Simulation summary

When Li substituting for Au in Co2AuSi4 (R-3m) (1 in 4) is calculated with r2SCAN, the substitutional energy is 0.06 eV.
We ran PBEsol on As substituting for O (site 1 of 2) in ramsdellite TiO2 (Pnma) (1 in 16) and found that its substitutional energy is 6.82 eV.
We ran HSE06 on a K dopant on a Sr site in SrZn$_5$ (P6/mmm, hexagonal) (1 of 6 replaced) and found that its substitutional energy is 1.62 eV.
We ran HSE06 on Cd substituting for Mn in Sr3MnN3 (Cmcm) (1 in 4) (remark: doubtful: it includes the strain energy of another functional's geometry) and found that its substitutional energy is 2.45 eV.
When a Ge dopant on a Sn site in Sr$_4$SnO$_6$ (R$\bar{3}$c, rhombohedral) (1 of 4 replaced) is calculated with r2SCAN, the substitutional energy is 0.03 eV.
We ran PBEsol on a Ru dopant on a Hf site in HfNi$_2$Si$_2$ (I4/mmm, tetragonal) (1 of 5 replaced) and found that its substitutional energy is 2.98 eV.
When S substituting for C (site 1 of 2) in 4H-SiC (P63mc) (1 in 16) is calculated with PBEsol, the substitutional energy is 2.40 eV.
We ran PBEsol on a Cu dopant on a Ni site in HfNi$_2$As$_2$ (P$\bar{3}$m1, trigonal) (1 of 12 replaced) and found that its substitutional energy is 0.52 eV.
When a Bi dopant on a Sn site (site 2 of 4) in Sn$_4$SiGe$_5$ (Cm, monoclinic) (1 of 12 replaced) is calculated with HSE06, the substitutional energy is 1.03 eV.
We ran HSE06 on a Cd dopant on a Hg site in Ag$_2$HgGeSe$_2$Te$_2$ (C2, monoclinic) (1 of 4 replaced) and found that its substitutional energy is -0.74 eV.
We ran rev-vdW-DF2 on a F dopant on a N site in NbO-type MoN (1 of 12 replaced) and found that its substitutional energy is -1.90 eV.
We ran LDA on a Se dopant on a Sb site (next to 1 Al and 3 Ga) in Ga$_5$Al$_3$As$_6$Sb$_2$ (Pm, monoclinic) (1 of 4 replaced) (remark: doubtful: it includes the strain energy of another functional's geometry) and found that its substitutional energy is -0.23 eV.
We ran PET-OMat-S (machine-learned potential) on a Fe dopant on a Ni site (site 2 of 7) in PtNi$_7$Ge$_5$Si$_3$ (Pm, monoclinic) (1 of 14 replaced) and found that its substitutional energy is 0.34 eV.
We ran r2SCAN on a Ge dopant on a Zn site in ZnO (F$\bar{4}$3m, cubic) (1 of 16 replaced) and found that its substitutional energy is 2.09 eV.
When a Ni dopant on a Hg site in stannite-type Cu$_2$HgGeS$_4$ (1 of 4 replaced) is calculated with SevenNet-0 (machine-learned potential), the substitutional energy is -0.10 eV.
We ran r2SCAN on a Sn dopant on an In site in Mg$_2$Rh$_3$In (P4/mmm, tetragonal) (1 of 4 replaced) and found that its substitutional energy is -0.36 eV.
We ran PBEsol on a Sb dopant on a Ge site (site 1 of 2) in Si$_3$CGe$_2$ (P3m1, trigonal) (1 of 8 replaced) and found that its substitutional energy is 1.05 eV.
When an Ir dopant on a Ni site in Pd$_6$NiCu (P4/mmm, tetragonal) (1 of 4 replaced) is calculated with r2SCAN+rVV10 (remark: doubtful: it includes the strain energy of another functional's geometry), the substitutional energy is 0.36 eV.
When Hf substituting for Sr (14-fold site) in Sr3Pd (Cmcm) (1 in 18) is calculated with r2SCAN+SOC (remark: doubtful: it includes the strain energy of another functional's geometry), the substitutional energy is 1.90 eV.
When a Bi dopant on a Te site (site 1 of 6) in TiMo$_3$S$_2$Te$_6$ (P3m1, trigonal) (1 of 24 replaced) is calculated with HSE06 (remark: doubtful: it includes the strain energy of another functional's geometry), the substitutional energy is 1.00 eV.
When a Se dopant on a N site in Ti$_2$N (P$\bar{3}$m1, trigonal) (1 of 9 replaced) is calculated with LDA (remark: doubtful: it includes the strain energy of another functional's geometry), the substitutional energy is 4.62 eV.
When a Ta dopant on a Mo site in HfMoSi (P31m, trigonal) (1 of 9 replaced) is calculated with r2SCAN, the substitutional energy is 0.11 eV.
We ran PBEsol on an Ag dopant on a Mg site in Mg$_4$IrCu (I422, tetragonal) (1 of 32 replaced) and found that its substitutional energy is 0.51 eV.
When a Hf dopant on a Zr site in ZrTa$_3$Nb$_4$ (P4/mmm, tetragonal) (1 of 4 replaced) is calculated with MACE-MPA-0 (machine-learned potential), the substitutional energy is -0.05 eV.
When Mn substituting for Cd (site 4 of 5) in Cd5HgTe6 (P1) (1 in 10) is calculated with r2SCAN, the substitutional energy is -0.05 eV.
When a vanadium dopant on a Nb site in Hf$_4$NbC$_4$ (I4/m, tetragonal) (1 of 4 replaced) is calculated with r2SCAN+rVV10, the substitutional energy is 0.45 eV.
We ran r2SCAN on a Ta dopant on a Ti site in TiCu$_2$ (Fd$\bar{3}$m, cubic) (1 of 8 replaced) and found that its substitutional energy is 0.57 eV.
When a Se dopant on a S site (site 2 of 10) in AgZn$_3$InS$_5$ (P1, triclinic) (1 of 20 replaced) is calculated with HSE06, the substitutional energy is 0.21 eV.
We ran PBEsol on a Rh dopant on a Ni site in Rb$_3$NiO$_2$ (P4$_2$/mnm, tetragonal) (1 of 4 replaced) (remark: doubtful: two programs disagree under PBEsol) and found that its substitutional energy is 0.67 eV.
We ran PBEsol on Na substituting for Al in NiAs-type AlAs (P63/mmc) (1 in 18) and found that its substitutional energy is 1.04 eV.
We ran PBEsol on a Pt dopant on a Ti site in Ti$_2$Ag (I4/mmm, tetragonal) (1 of 18 replaced) and found that its substitutional energy is -0.97 eV.
When a F dopant on a P site in chalcopyrite ZnSnP$_2$ (1 of 16 replaced) is calculated with PBEsol, the substitutional energy is -1.96 eV.